{"compound": "monoclinic HfO2", "space_group": "P21/c", "system": "Ti on Hf's site next to interstitial O, charge 0, on the O site with 3 Hf at 2.04 to 2.14 Å, atom: Hf with 8 O at 2.06 to 2.27 Å, 2.2 Å from the defect", "method": "HSE06 ΔSCF on r2SCAN geometries", "remark": "such values missed their lab check, which had only other elements; the frozen core may make Hf's shifts 10 to 20% too large", "ΔEB(Hf 4f) relative to the perfect crystal [eV]": 0.26}